{"compound": "amorphous indium gallium zinc oxide with an atomic ratio of In:Ga:Zn = 1:2:1", "system": "O atom (bonded to 1 In, 1 Ga and 1 Zn; 2.89 Å from the defect) at an O vacancy holding one H (charge -1; as H on metal; the missing O was bonded to 1 In, 2 Ga and 1 Zn; nearest metals Ga at 1.6 Å, In at 1.8 Å, Ga at 2.1 Å, Zn at 2.6 Å and Zn at 3.6 Å)", "method": "r²SCAN", "remark": "not checked against measurements; a learned potential made the glass; metals trap two of the electrons, and in HSE06 such forms are almost never as stable as charge +1; without the cell's charged background, about 0.2 eV higher per unit of positive charge; with the core hole its sign may differ", "initial-state O 1s core-level shift (CLS) from the mean O binding energy in the defect-free film [eV]": -0.48, "initial-state O 1s core-level shift (CLS) from the same atom's binding energy in the pristine structure [eV]": -0.43}
{"compound": "cubic wolfram (W)", "space_group": "Im-3m, #229", "system": "W-site Nb at an edge dislocation with b ∥ ⟨100⟩, Burgers vector ⟨100⟩, line along ⟨011⟩, glide plane (011), one defect per 8.9 Å of line", "method": "PBEsol", "distance between Nb and its closest neighboring atom at the core [Å]": 2.56, "Löwdin atomic charge of Nb at the dislocation core [e]": 0.14, "distance from the dislocation core center to the most stable site [Å]": 1.7, "excess Voronoi volume of the lowest-energy site, evaluated in the undecorated dislocation core [%]": 24.5}
{"compound": "EtCOOH adsorbed on Si(100)-(2×1), with one OH and one H on each dimer, and every OH on the same side of the row", "system": "coverage 0.85 per nm², intact", "method": "HSE06-D3//r2SCAN+rVV10", "remark": "not checked against measurements; at best metastable, as a reacted form is lower in r2SCAN+rVV10", "binding energy to the surface (negative if bound) [eV]": -0.79}
{"compound": "perovskite SrTiO3 with 1 Ti replaced by Ga and 1 O by F in a supercell of 4 formula units", "system": "lowest arrangement found, stress-free, space group Pm, pseudocubic axes a ≤ b ≤ c", "method": "PBEsol", "remark": "not checked against measurements; omits the quantum motion that keeps real SrTiO3 non-polar; includes local shifts around the defects", "avg. Ti polar shift ∥ a [Å]": 0.011, "mean polar off-centring of titanium along the b axis [Å]": 0.000, "avg. Ti polar shift ∥ c [Å]": 0.111}